DFT results

2H-molybdenum diselenide, B_{i} defect / DD-RSH-CAM (remark: a lower state may be missing; this method missed its lab check) / max. stable charge state q 1 e / lower limit of the stable charge states -1 e
alpha-AlF3 in R-3c, C on F's site / HSE06 hybrid DFT (remark: a further charge may be stable) / max. stable charge state q 3 e / lower limit of the stable charge states -3 e
3C-SiC in F-43m, As on C's site / r2SCAN with HSE06 band edges (remark: a further charge may be stable; this method missed its lab check) / max. stable charge state q 1 e / lower limit of the stable charge states 0.00 e
Si2ON2 in Cmc21, interstitial Ta / r2SCAN with HSE06 band edges (remark: a lower state may be missing; a charge may not be stable; the carriers may be the host's own; a further charge may be stable) / max. stable charge state q 4 e
CaF2 in Fm-3m, La on Ca's site / r2SCAN with HSE06 band edges (remark: the carriers may be the host's own; a further charge may be stable; this method missed its lab check) / max. stable charge state q 1 e
HfZrO4 (HZO) in P21, no. 4, Si_{O} defect, ordered alloy, substitution at a 2a site surrounded by 2 zirconium, 1 hafnium and 1 oxygen atoms, on average 2.21 Å away / r2SCAN with HSE06 band edges (remark: a further charge may be stable) / max. stable charge state q 6 e / lower limit of the stable charge states -2 e
Pb2ZrTiO6 (PZT 50/50) in R3m, no. 160, As_{Zr} defect / DD-RSH-CAM (remark: this method missed its lab check) / max. stable charge state q 1 e / lower limit of the stable charge states -1 e
hexagonal La2O3 in P-3m1, interstitial Pd / DD-RSH-CAM (remark: a further charge may be stable; a lower state may be missing; this method missed its lab check) / max. stable charge state q 4 e / lower limit of the stable charge states 0.00 e
monoclinic zirconia in P21/c, no. 14, Ni_{i} defect / HSE06 hybrid DFT (remark: a lower state may be missing; a further charge may be stable; this method missed its lab check) / max. stable charge state q 3 e / lower limit of the stable charge states 0.00 e
InAl7N8 in Cm, Nb on In's site, an ordered alloy / HSE06 hybrid DFT (remark: a further charge may be stable) / max. stable charge state q 2 e / lower limit of the stable charge states 0.00 e
alpha-quartz germanium dioxide in P3121, no. 152, Cr_{Ge} defect / DD-RSH-CAM (remark: this method missed its lab check) / max. stable charge state q 2 e / lower limit of the stable charge states -1 e
H substitutional at the S site of freestanding single-layer GaS / dielectric-dependent range-separated hybrid r2SCAN / upper limit of the stable charge-state range 1 e / lower limit of the stable charge-state range -1 e
GeSi3 in P-4m2, no. 115, Br_{Ge} defect, alloy with ordered site occupancies / r2SCAN with HSE06 band edges (remark: this method missed its lab check) / max. stable charge state q 1 e / lower limit of the stable charge states 0.00 e
zinc-blende AlAs in F-43m, Ba on Al's site / r2SCAN with HSE06 band edges (remark: this method missed its lab check) / max. stable charge state q 1 e / lower limit of the stable charge states -1 e
YAl3N4 in Cm, interstitial Ni, an ordered alloy / DD-RSH-CAM (remark: a lower state may be missing; a further charge may be stable; this method missed its lab check) / max. stable charge state q 2 e / lower limit of the stable charge states 0.00 e
ZnInGaO4 (indium gallium zinc oxide) in R3m, no. 160, K_{Ga} defect / DD-RSH-CAM (remark: a further charge may be stable) / max. stable charge state q 0.00 e / lower limit of the stable charge states -2 e